First-principles data

formula	space group	system	functional	remark	result
HfOF$_{2}$ (amorphous)	-	reaction Hf* + 4 F* → Hf vacancy + HfF4(g) at a top Hf atom (originally bonded to 6 F), simulation cell with a 1.39 nm² cross-section parallel to the surface	ωB97M-V//r²SCAN+rVV10	not checked against measurements; one site of one small amorphous model	desorption energy of the volatile etch product 3.06 eV
Si2ON2	Cmc21	interstitial Cr, with the pure elements as reservoirs	r²SCAN with HSE06 band edges	a lower state may be missing; not checked against measurements	ΔH$_{f}$ (E$_{F}$ = E$_{VBM}$ + E$_{g}$/2) 2.63 eV; stable charge state q at midgap E$_{F}$ 1 e
asymmetric 43.2° grain boundary (5 -8 4)/(-10 -2 1) (Σ35) in L12 Zr3Al	-	-	RPBE	not checked against measurements	GBE 0.94 J m-2
amorphous Al$_{2}$O$_{3}$ surface with an OH density of 7.2 nm⁻²	-	reaction Mo(cht)(CO)3 → Mo(cht)(CO)2* + CO (Mo(cht)(CO)3 = tricarbonyl(cycloheptatriene)molybdenum) at a full inhibitor layer of acetylacetone (enol) (bound by Hacac + OH* → C5H7O2* + H2O; 3.6 per nm²), in-plane cell area 1.11 nm², pressure of the gas 10 Pa	transition-state theory on ωB97M-V//r²SCAN+rVV10	not checked against measurements; a surface atom is drawn up, over an unknown barrier; an unconfirmed saddle; one patch of a glass that a learned potential made; the slab has a lower form; with estimated vibrations	lg(r$_{net}$ / s⁻¹) per site, competing pathways excluded, T = 150 °C -23.6; lg(r$_{net}$ / s⁻¹) per site, competing pathways excluded, T = 250 °C -19.5; lg(r$_{net}$ / s⁻¹) per site, competing pathways excluded, T = 350 °C -16.7